DFT results

NaInSe (Cmcm)
functional: r2SCAN meta-GGA
net spin moment: 0.00 μ_B/atom

MgCd2P2 (magnesium cadmium phosphide) (P-3m1, no. 164)
functional: r2SCAN+rVV10
mass density: 5.08 g/cm3
energy above the lowest-energy combination of other phases: 42 meV per atom
atomization energy per atom: 2.62 eV atom⁻¹